Calculated properties

- reaction MoH2Cp2* → MoHCp2* + H* on Mo(110) precovered with 6.8 O per nm², slab area 1.75 × 10⁻¹⁴ cm² per cell: harmonic transition-state theory on optB88-vdW//rev-vdW-DF2 (remark: the same calculation in rev-vdW-DF2 missed its lab check on clean surfaces' barriers; may be too fast, as any rise to the separated fragments isn't counted) log₁₀ of the reaction probability per gas-surface collision at 300 °C, without blocking by the layer 0.0
- the reactant complex of the gas-phase oxidative addition Rh(Me-amd)(CO)2 + Cl2 → Rh(Me-amd)Cl2(CO)2, singlet; Me-amd: N,N'-dimethylacetamidinate: ωB97X-D3(BJ) entropy difference ΔS vs. free reactants (298 K, 1 bar) -141.2 J/(mol K), Hirshfeld group charge Q of the atoms originating from the first reactant 0.08 e
- interstitial Rh in amorphous MgSiO3, q = +1, midgap Fermi level, mean over the most stable site in each supercell: r²SCAN (remark: not checked against measurements; a learned potential made the glass; the glass settled further in some cells) dissolution energy relative to bulk Rh 2.62 eV, solution energy (atomic Rh reference) -2.79 eV
- KTaO3 perovskite, coherent (111) film at -2% biaxial strain, one R-3m domain, pseudocubic axes a, b, c from shortest to longest, 0 K, strain held constant: DFT-LDA (remark: the same calculation in r2SCAN+rVV10 missed its lab check; the soft mode is very sensitive to the pseudopotentials) min. principal dielectric constant (static) 96.2, principal static dielectric constant ε2 (ε1 ≤ ε2 ≤ ε3) 96.2, largest principal static dielectric constant 133
- InGaZnO4 (P2/m), V_O–V_O pair, Ga and Zn ordered in rows, charge +1, spin 1/2, on the O site with 3 In and 1 Zn at a mean 2.12 Å and the O site with 3 In and 1 Zn at a mean 2.12 Å, about C2h symmetry, nucleus: In with 4 O at 2.17 to 2.26 Å, 3.3 Å from the atom with the most spin, mean of 2 alike: r2SCAN on HSE06 geometries (remark: this charge is never the stable one; the isotropic part lacks core polarization) indium-115 isotropic HFC constant -299 MHz, ¹¹⁵In dipolar hyperfine coupling T (A∥ = A_iso + 2T) 28.4 MHz
- amorphous In-Ga-Zn oxide (In:Ga:Zn = 2:1:3), In atom (bonded to 5 O at 2.02 to 2.24 Å), defect-free, quenched sample 7: HSE06 on r2SCAN geometries (remark: such values missed their lab check, which had only other elements; a learned potential made the glass; the sign means little, as η is near 1) ¹¹⁵In NMR quadrupolar coupling parameter C_Q -254 MHz
- reaction RhCp(CO)2* → RhCp(CO)* + CO* on Rh(211) precovered with 7.9 NH per nm², slab area 1.78 × 10⁻¹⁴ cm² per cell: harmonic transition-state theory on rev-vdW-DF2 (remark: this method missed its lab check on clean surfaces' barriers; an adsorbate's ring lies on the surface, and has nearly left its metal; the barrier may be too high, as the path starts above the reactants' lowest state; may be too fast, as any rise to the separated fragments isn't counted) log10 k_fwd (s⁻¹) at 200 °C 1.9, log10 k_fwd (s⁻¹) at 300 °C 3.8, log10 k_fwd (s⁻¹) at 400 °C 5.2
- beta-Ga2O3, N_O–S_O pair, charge +3, at a 3-fold site of O, C1 symmetry, atom: the defect's S, with 1 N, 1 O and 2 Ga as neighbours: r²SCAN largest wavenumber from the one-atom partial Hessian (rest of the lattice frozen) 563 cm⁻¹, Einstein wavenumber along the intermediate principal axis (all other atoms fixed) 471 cm⁻¹, Einstein wavenumber along the softest principal axis (all other atoms fixed) 402 cm⁻¹
- hydrogen-passivated Ge(100)-2×1 surface with one hydrogen atom on each dimer atom, etch step (*Ge)2GeI2 + HI(g) → (*Ge)GeI3 + *GeH (HI breaking the Ge-Ge back bond; once the site has reacted with 1 HI), simulation box with 1.28 nm² in-plane area: transition-state theory on RPBE//r2SCAN+rVV10 (remark: r2SCAN+rVV10 missed its lab check on barriers; a lower path may exist) log10 of the elementary-step rate per free surface site in s⁻¹ from the gas at p = 1 Torr and T = 25 °C -23.3, log10 of the elementary-step rate per free surface site in s⁻¹ from the gas at p = 1 Torr and T = 250 °C -12.0, log10 of the elementary-step rate per free surface site in s⁻¹ from the gas at p = 1 Torr and T = 600 °C -5.9
- BP (space group F-43m) doped with 6.7×10²⁰ cm⁻³ Ge occupying 1.56% of the B sublattice, neutral dopants on a regular lattice, r2SCAN cell of the dopant-free crystal, SOC off: LAK on r2SCAN geometries (remark: not checked against measurements) number of conduction-band electrons per donor 1
- Pd(OH)⁺ + Me-amd + 2 e⁻ dissociative-ionization channel of e⁻ + Pd(OH)(Me-amd) in the gas phase, Me-amd: N,N'-dimethylacetamidinato: ωB97M-V//ωB97X-D3(BJ) (remark: not checked against measurements) Eth (thermochemical, 0 K) 11.52 eV
- amorphous phase of GeS2, reaction Ge-S + H2 → Ge-H + H-S of one molecule with one Ge-S bond, for one 2.33 Å Ge–S bond chosen for its low-energy transition state, attacked Ge coordinated by 4 S, leaving S by 3 Ge, Ge–S–Ge angles 76° and 81° to that bond: r2SCAN+rVV10 (remark: this method missed its lab check on reaction energies; a learned potential made the glass) net reaction energy E_rxn (reference: molecule in vacuum and empty glass matrix, negative values favorable) -0.34 eV